Computed values

formula & case & functional & remark & result \\
\hline
CH$_{3}$-terminated α-cristobalite SiO$_{2}$(101) (4.9 Si-CH$_{3}$/nm²) & surface C atom (bonded to 3 H, and to Cl of the adsorbate; 1.5 Å above the adsorbate-free surface's top heavy atom) beside reacted Cl2 (split into CH3Cl (with CH3 from the slab, with no bond to the surface) and Cl (on Si)), surface coverage 0.61 nm⁻² & PBEsol ΔSCF on r2SCAN+rVV10 geometries & its lab check passed, but had no case like this; other products may be lower & core-level C 1s binding energy (from the vacuum level of the adsorbate-free surface, calibrated to one measured line) 291.11 eV \\
am-HfO$_{2}$ with a surface OH concentration of 6.7 per nm² & C atom (bonded to H, 2 C and Zr; one of 5 alike) of intact adsorbed ZrCp(NMe2)3, surface coverage 0.84 nm⁻² & r2SCAN ΔSCF on r2SCAN+rVV10 geometries & its lab check passed, but had no case like this; one small patch, and a learned potential made the glass; a bond of the surface opens & core-level C 1s binding energy (from the vacuum level of the adsorbate-free surface, calibrated to one measured line) 289.33 eV \\
adsorbate-free Ru(0001) & C atom (bonded to 2 O, and to 3 Ru of the surface) of intact adsorbed CO2, surface coverage 0.99 nm⁻² & RPBE ΔSCF on r2SCAN+rVV10 geometries & - & core-level C 1s binding energy (from the Fermi level, calibrated to one measured line) 286.11 eV \\
Mo(110), with half a layer of O in threefold hollows (2×1) & C atom (bonded to 2 H and 2 C) of intact adsorbed EtCOOH, coverage 0.89 per nm² & r2SCAN ΔSCF on r2SCAN+rVV10 geometries & its lab check passed, but had no case like this & core-level C 1s binding energy (from the Fermi level, calibrated to one measured line) 285.83 eV \\
dimerized Si(100) (2×1) with a monolayer of Cl, one on each dimer atom & C atom (in C2H5; bonded to 2 H and C, and to Si of the surface) of reacted AlEt3 (split into C4H10AlCl (with Cl from the slab, with no bond to the surface) and C2H5 (on Si)), surface coverage 0.85 nm⁻² & HSE06 ΔSCF on r2SCAN+rVV10 geometries & its lab check passed, but had no case like this; other products may be lower & core-level C 1s binding energy (from the vacuum level of the adsorbate-free surface, calibrated to one measured line) 289.03 eV \\